Computed values

HISS predicts that a (101)-oriented surface of scheelite-type calcium wolframate (9.5 Å thick) has an electron affinity of 1.08 eV.
HSE06 gives the (100) surface of SrMoNiP2 (space group I-4m2) (3.9 Å film) (remark: doubtful) an electron affinity of 3.74 eV.
LDA predicts that a (010)-oriented surface of Hf1 O4 Sn1 (space group P2/c, monoclinic) (11.5 Å thick) has an electron affinity of 4.64 eV.
LDA predicts that a (010)-oriented surface of Cd1 Hg1 Mg2 Se4 (space group Cm, monoclinic) (10.7 Å thick) has an electron affinity of 4.59 eV.